Simulation summary

rev-vdW-DF2 gives ordered Zr₀.₅Ti₀.₅Pd₃ in P6₃/mmc an electronic density of states near the Fermi level (within about 0.4 eV) of 0.379 states/eV per atom.